Simulation summary

r2SCAN+rVV10+SOC predicts that vanadium on Mo's site in free-standing monolayer MoS2 (2H) under 2% biaxial compression (remark: such values missed their lab check) has a transition level above valence band (+1/0) of -0.33 eV, a transition level below conduction band (+1/0) of 2.25 eV, a transition level relative to the vacuum level (+1/0) of -6.36 eV, a transition level above valence band (0/-1) of 0.50 eV, a transition level below conduction band (0/-1) of 1.43 eV and a transition level relative to the vacuum level (0/-1) of -5.53 eV.
DD-RSH-CAM predicts that As on O's site in tetragonal BaTiO3 (P4mm) (on the 1b site with 2 Ti neighbours at a mean 2.05 Å) (remark: the perfect host is probably unstable at 0 K; this method missed its lab check) has a transition level above valence band (+3/+1) of 3.01 eV, a transition level below conduction band (+3/+1) of 1.34 eV, a transition level above valence band (+1/-1) of 3.02 eV and a transition level below conduction band (+1/-1) of 1.34 eV.
DD-r2SCAN predicts that the Zr_Y defect in cubic Y₂O₃ (Ia-3) (charge-state-specific ground-state geometry) (remark: its two charges lie on unlike sites or axes; not checked against measurements) has a transition level above valence band (+1/0) of 5.86 eV, a pressure coefficient of the transition level's height above the valence band (+1/0) of 16 meV/GPa and a pressure coefficient of the transition level's depth below the conduction band (+1/0) of 13 meV/GPa.
HSE06 hybrid DFT predicts that the Mg_Ga–C_O complex in beta-Ga₂O₃ (charge-state-specific ground-state geometry) (remark: the pair may not be bound; its two charges lie on unlike sites or axes; not checked against measurements) has a transition level above valence band (-1/-2) of 3.81 eV, a pressure coefficient of the transition level's height above the valence band (-1/-2) of 29 meV/GPa and a pressure coefficient of the transition level's depth below the conduction band (-1/-2) of 18 meV/GPa.
r2SCAN meta-GGA predicts that the Fe_La defect in hexagonal La₂O₃ (charge-state-specific ground-state geometry) (remark: not checked against measurements) has a transition level above valence band (+2/+1) of 0.05 eV, a pressure coefficient of the transition level's height above the valence band (+2/+1) of -8 meV/GPa and a pressure coefficient of the transition level's depth below the conduction band (+2/+1) of 10 meV/GPa.
HSE06 hybrid DFT gives the Cᵢ defect in β-Si₃N₄ (total magnetization (μB): 1 for q = -1, 0 for q = -2, metastable minimum for q = -2) a transition level above valence band (-1/-2) of 3.81 eV and a transition level below conduction band (-1/-2) of 1.96 eV.
r2SCAN meta-GGA predicts that S on Si's site in zinc-blende SiGe (F-43m) (an ordered alloy, in its lowest form at each charge) (remark: not checked against measurements) has a transition level above valence band (+1/0) of 0.47 eV, a pressure coefficient of the transition level's height above the valence band (+1/0) of -1 meV/GPa and a pressure coefficient of the transition level's depth below the conduction band (+1/0) of -17 meV/GPa.
r2SCAN+rVV10 predicts that Ta on Zr's site beside an adatom of H in free-standing monolayer 1T-ZrS2 (remark: such values missed their lab check) has a transition level above valence band (+2/+1) of 0.89 eV, a transition level below conduction band (+2/+1) of 0.65 eV, a transition level relative to the vacuum level (+2/+1) of -5.91 eV, a transition level above valence band (+1/0) of 1.16 eV, a transition level below conduction band (+1/0) of 0.38 eV and a transition level relative to the vacuum level (+1/0) of -5.64 eV.
rev-vdW-DF2 predicts that Se on N's site in free-standing monolayer h-BN (remark: such values missed their lab check) has a transition level above valence band (+1/0) of 2.20 eV, a transition level relative to the vacuum level (+1/0) of -3.77 eV, a transition level above valence band (0/-1) of 3.65 eV and a transition level relative to the vacuum level (0/-1) of -2.33 eV.
dielectric-dependent range-separated hybrid r2SCAN gives Ge on Ga's site in free-standing monolayer GaTe (remark: such values missed their lab check) a transition level above valence band (+1/0) of 1.63 eV, a transition level below conduction band (+1/0) of 1.21 eV, a transition level relative to the vacuum level (+1/0) of -4.46 eV, a transition level above valence band (0/-1) of 2.16 eV, a transition level below conduction band (0/-1) of 0.68 eV and a transition level relative to the vacuum level (0/-1) of -3.93 eV.
r2SCAN meta-GGA gives the Taᵢ defect in diamond cubic Si (Fd-3m) (charge-state-specific ground-state geometry) (remark: the spin is unsure) a transition level above valence band (+1/0) of 0.35 eV, a pressure coefficient of the transition level's height above the valence band (+1/0) of -15 meV/GPa and a pressure coefficient of the transition level's depth below the conduction band (+1/0) of -2 meV/GPa. When Si (Fd-3m) is measured, the defect level below the conduction band is 0.58 eV (for Ta, donor, probably interstitial).
r2SCAN meta-GGA predicts that a vacancy of O in monoclinic ZrO2 (P21/c) (in its lowest form at each charge) (remark: its two charges lie on unlike sites or axes; not checked against measurements) has a transition level above valence band (+1/0) of 3.33 eV, a pressure coefficient of the transition level's height above the valence band (+1/0) of 3 meV/GPa and a pressure coefficient of the transition level's depth below the conduction band (+1/0) of -3 meV/GPa.
DD-RSH-CAM gives the In_Hf defect in monoclinic HfO₂ (remark: a charge may not be stable; this method missed its lab check) a transition level above valence band (-1/-3) of 6.70 eV and a transition level below conduction band (-1/-3) of 0.09 eV.
HSE06 hybrid DFT gives a vacancy of W in free-standing monolayer WSe2 (2H) under 2% biaxial tension (remark: a charge is only barely stable; such values missed their lab check) a transition level above valence band (+1/0) of 0.08 eV, a transition level below conduction band (+1/0) of 1.71 eV and a transition level relative to the vacuum level (+1/0) of -5.48 eV.
DD-RSH-CAM gives Ru on Li's site in ferroelectric LiTaO3 (R3c) (remark: less sure for a partly filled d or f shell) a transition level above valence band (+4/+3) of 2.40 eV, a transition level below conduction band (+4/+3) of 4.22 eV, a transition level above valence band (+3/+2) of 3.18 eV, a transition level below conduction band (+3/+2) of 3.44 eV, a transition level above valence band (+2/+1) of 3.85 eV and a transition level below conduction band (+2/+1) of 2.77 eV.
dielectric-dependent range-separated hybrid r2SCAN predicts that S-site As in free-standing 1T-SnS₂ single layer (remark: such values missed their lab check) has a transition level above valence band (+1/-1) of 1.80 eV, a transition level below conduction band (+1/-1) of 1.79 eV and a transition level relative to the vacuum level (+1/-1) of -6.23 eV.
HISS predicts that the Hg_Ga defect in alpha-GaN (total spin moment of 2 μB in the +1 charge state and 1 μB in the 0 charge state) (remark: this method missed its lab check) has a transition level above valence band (+1/0) of 0.48 eV and a transition level below conduction band (+1/0) of 3.58 eV.
HSE06 hybrid DFT predicts that the B_Te defect in alpha-Sb₂Te₃ (Wyckoff 6c, CN = 3 (Sb), d_avg = 3.00 Å) (remark: an unsure finite-size correction; spin-orbit coupling matters here, and is left out; may be too deep; a charge may not be stable; this method missed its lab check) has a transition level above valence band (-1/-2) of 0.21 eV, a transition level below conduction band (-1/-2) of 0.23 eV, a transition level above valence band (-2/-3) of 0.32 eV and a transition level below conduction band (-2/-3) of 0.11 eV.
G0W0@r2SCAN + r2SCAN relaxation energies predicts that interstitial Cu in Pb2ZrTiO6 (R3m) (remark: a lower state may be missing; less sure for a partly filled d or f shell; the host's gap is unsure; not converged with the cell's size; not checked against measurements) has a transition level above valence band (+3/+2) of 0.89 eV and a transition level above valence band (+2/+1) of 2.07 eV.
HSE06 hybrid DFT gives the Cr_Cd defect in wurtzite CdS (P6₃mc) (remark: less sure for a partly filled d or f shell; a charge may not be stable; this method missed its lab check) a transition level above valence band (+2/+1) of 0.03 eV and a transition level below conduction band (+2/+1) of 2.20 eV. Experimentally, CdS (P63mc) has a defect level below the conduction band of 1.5 eV (for Cr, donor, ionization of Cr2+, approximate) and a defect level below the conduction band of 1.5 eV (for Cr, donor, Cr2+(d4), approximate value).
r2SCAN with HSE06 band edges predicts that the Clᵢ defect in normal spinel MgAl₂O₄ (remark: a lower state may be missing; not converged with the cell's size; the carriers may be the host's own; a charge may not be stable; the host's gap may be too narrow) has a transition level above valence band (+2/+1) of 0.81 eV and a transition level below conduction band (+2/+1) of 6.37 eV.
HSE06 hybrid DFT predicts that the W_Al defect in corundum (Al₂O₃) (charge-state-specific ground-state geometry) (remark: not checked against measurements) has a transition level above valence band (+1/0) of 4.30 eV, a pressure coefficient of the transition level's height above the valence band (+1/0) of 6 meV/GPa and a pressure coefficient of the transition level's depth below the conduction band (+1/0) of 46 meV/GPa.
DD-RSH-CAM gives the Bi_W defect in 2H-WS₂ (remark: not converged with the cell's size; spin-orbit coupling matters here, and is left out; a charge may not be stable; a lower state may be missing; this method missed its lab check) a transition level above valence band (-1/-2) of 1.32 eV and a transition level below conduction band (-1/-2) of 0.30 eV.
dielectric-dependent range-separated hybrid r2SCAN gives O replacing one S atom in isolated 1L pentagonal PdS₂ (remark: a charge is only barely stable; such values missed their lab check) a transition level above valence band (0/-1) of 2.66 eV, a transition level below conduction band (0/-1) of 0.09 eV and a transition level relative to the vacuum level (0/-1) of -3.86 eV.